{"compound": "PbSiGe2", "space_group": "Amm2, orthorhombic", "method": "PBEsol", "DOS within ~0.4 eV of EF [states/eV per atom]": 0.123}
{"compound": "TaW2MoSe8", "space_group": "P-6m2, hexagonal", "system": "neutral Se-site vacancy (V_Se) (site 1 of 4), 36-atom simulation cell", "method": "GFN1-xTB (tight binding)", "DOS within ~0.4 eV of EF [states/eV per atom]": 0.338}
{"compound": "ordered NaBr0.2I0.8", "space_group": "I4/mmm, tetragonal", "system": "Te on the I site (Te_I) (site 2 of 2), 1/12 substitution", "method": "M11", "M_tot per cell [Bohr magnetons]": 1, "largest local spin magnetic moment μ_spin [Bohr magnetons]": 0.545}
{"compound": "(1 0 0) Zr4IrGa surface", "space_group": "I422, tetragonal", "system": "t_film = 13.2 Å", "method": "r2SCAN", "DOS within ~0.2 eV of EF [states/eV per atom]": 0.971}
{"compound": "(10-10) MgAu4CuAl2 surface", "space_group": "R-3m, rhombohedral", "system": "t_film = 6.4 Å", "method": "r2SCAN", "remark": "doubtful: the cells may differ in a second way, such as a distortion that only some of them made, so their differences needn't come from the stated change", "DOS within ~0.2 eV of EF [states/eV per atom]": 0.291}
{"compound": "ordered Sn0.5Ge0.5", "space_group": "P63mc, hexagonal", "method": "r2SCAN", "DOS within ~0.2 eV of EF [states/eV per atom]": 0.019}
{"compound": "In5Ga2As2Sb5", "space_group": "R3m, rhombohedral", "system": "neutral Sb-site vacancy (V_Sb) (site 1 of 5), 42 atoms per supercell, pure elements as reference", "method": "PBEsol", "remark": "doubtful: it relaxed to a cell whose proportions differ from the given one's by over 8%", "E_form [eV]": 1.77}
{"compound": "La2Ir4InAs3", "space_group": "P-4m2, tetragonal", "system": "neutral interstitial He (He_i), 30 atoms per supercell, pure elements as reference", "method": "optPBE-vdW", "remark": "doubtful: it includes the strain energy of another functional's geometry", "E_form [eV]": 2.06}
{"compound": "(11-20) ordered Mg0.5Cd0.5S0.5Te0.5 surface", "space_group": "R3m, rhombohedral", "system": "t_film = 10.8 Å", "method": "PBEsol", "surface energy [J/m2]": 0.30}
{"compound": "ordered Hg0.5Zn0.5Se0.25Te0.75", "space_group": "Pm, monoclinic", "system": "Cl on the Se site (Cl_Se) (site 1 of 2), 1/4 substitution", "method": "r2SCAN+D3(BJ)", "computed occupied-unoccupied gap [eV]": 0.000}
{"compound": "Sr5RhAg2", "space_group": "P-1, triclinic", "system": "Au on the Rh site (Au_Rh), 1/4 substitution", "method": "HSE06", "DOS within ~0.4 eV of EF [states/eV per atom]": 0.542}
{"compound": "ordered InSn0.5Ge0.5Te2", "space_group": "P2/m, monoclinic", "method": "rev-vdW-DF2", "DOS within ~0.4 eV of EF [states/eV per atom]": 0.433, "arithmetic mean of the Voigt and Reuss shear moduli [GPa]": 15.43, "isotropic Young's modulus in the Voigt–Reuss–Hill (VRH) scheme [GPa]": 41.17, "Poisson's ratio (Voigt–Reuss–Hill average)": 0.334}
{"compound": "Fe5Al3", "space_group": "Im-3m, cubic", "system": "Pb on the Al site (Pb_Al), 1/12 substitution", "method": "PBEsol+SOC", "DOS within ~0.4 eV of EF [states/eV per atom]": 1.045, "M_tot per cell [Bohr magnetons]": 17.2, "largest local spin magnetic moment μ_spin [Bohr magnetons]": 2.238, "magnitude of the largest atomic orbital magnetic moment [Bohr magnetons]": 0.050}
{"compound": "Ti4CP2N", "space_group": "P-3m1, trigonal", "method": "PBEsol", "incompressibility [GPa]": 206}
{"compound": "Ba2Rh3IrSn4", "space_group": "P-4m2, tetragonal", "system": "Cd on the Sn site (Cd_Sn) (site 2 of 3), 1/16 substitution", "method": "SevenNet-0 (machine-learned potential)", "substitutional energy [eV]": 0.72}
{"compound": "Mg3Nb6O11", "space_group": "P-3m1, trigonal", "system": "Ge on the Mg site (Ge_Mg) (6-fold site), 1/6 substitution", "method": "r2SCAN", "computed largest energy gap near the Fermi level [eV]": 0.598, "computed occupied-unoccupied gap [eV]": 0.598}
{"compound": "ordered ZnS0.8Te0.2", "space_group": "I-4, tetragonal", "method": "BEEF-vdW", "me* [mₑ]": 0.15}
{"compound": "Pb3SSe2", "space_group": "P-1, triclinic", "system": "As on the Se site (As_Se) (site 1 of 2), 1/8 substitution", "method": "SG4", "remark": "doubtful", "substitutional energy [eV]": 1.41}
{"compound": "4H-NbSe2", "space_group": "P-6m2", "system": "Te substituting for Se (site 3 of 4), 1 in 24", "method": "rVV10", "DOS within ~0.4 eV of EF [states/eV per atom]": 0.755}
{"compound": "Hf2SnS4Se2", "space_group": "Cm", "system": "sheet, 2 layers", "method": "sX-LDA", "remark": "doubtful", "CBM depth below vacuum [eV]": 5.61}
{"compound": "BaCu2O2", "space_group": "I41/amd, tetragonal", "system": "Zr on the Cu site (Zr_Cu), 1/12 substitution", "method": "N12-SX", "remark": "doubtful: a hybrid seldom loses a moment, so this one has probably kept a false state from its start", "computed largest energy gap near the Fermi level [eV]": 1.272, "computed occupied-unoccupied gap [eV]": 0.000, "M_tot per cell [Bohr magnetons]": 0.000, "largest local spin magnetic moment μ_spin [Bohr magnetons]": 0.118}
{"compound": "Ga2Al3AsSb4", "space_group": "Cm", "method": "r2SCAN", "computed band-gap energy [eV]": 0.79}
{"compound": "Sc2Co3Al", "space_group": "R-3m, rhombohedral", "method": "LDA", "DOS within ~0.4 eV of EF [states/eV per atom]": 1.263}
{"compound": "(1 0 0) V3Mo8 surface", "space_group": "C2/m, monoclinic", "system": "t_film = 9.4 Å", "method": "LDA", "electron work function [eV]": 4.59}
{"compound": "Ta5WAl2C4", "space_group": "P-3m1, trigonal", "system": "neutral Ta-site vacancy (V_Ta) (site 3 of 3), 48 atoms per supercell, pure elements as reference", "method": "MACE-MPA-0 (machine-learned potential)", "E_form [eV]": 4.31}
{"compound": "BaMgGe", "space_group": "P4/nmm", "method": "optB88-vdW", "DOS within ~0.4 eV of EF [states/eV per atom]": 0.150}
{"compound": "(0 0 1) CoPt2 surface", "space_group": "I41/amd, tetragonal", "system": "t_film = 22.9 Å", "method": "r2SCAN+rVV10", "DOS within ~0.2 eV of EF [states/eV per atom]": 0.870, "degree of spin polarisation around EF [%]": -42.22, "largest local spin magnetic moment μ_spin [Bohr magnetons]": 2.320}
{"compound": "TiPd2", "space_group": "I4/mmm, tetragonal", "system": "Lu on the Pd site (Lu_Pd), 1/18 substitution", "method": "HSE06", "DOS within ~0.4 eV of EF [states/eV per atom]": 0.358}
{"compound": "Hf2VC3", "space_group": "I4/mmm, tetragonal", "method": "r2SCAN", "a [angstrom]": 3.197, "lattice parameter c [angstrom]": 13.38, "volumetric mass density [g/cc]": 10.78, "average distance from each atom to its closest neighbor [angstrom]": 2.158, "closest atom–atom distance [angstrom]": 2.134}
{"compound": "CaPt4Al6", "space_group": "P-6m2", "method": "TM", "DOS within ~0.4 eV of EF [states/eV per atom]": 0.373}
{"compound": "TiSiC2", "space_group": "P-4m2", "system": "N substituting for C, 1 in 16", "method": "PBEsol", "remark": "doubtful", "M_tot per cell [Bohr magnetons]": 0.000, "largest local spin magnetic moment μ_spin [Bohr magnetons]": 0.000}
{"compound": "(1 0 0) Mg4MnSTe4 surface", "space_group": "I-4, tetragonal", "system": "t_film = 14.7 Å", "method": "HSE06", "computed band-gap energy [eV]": 1.71}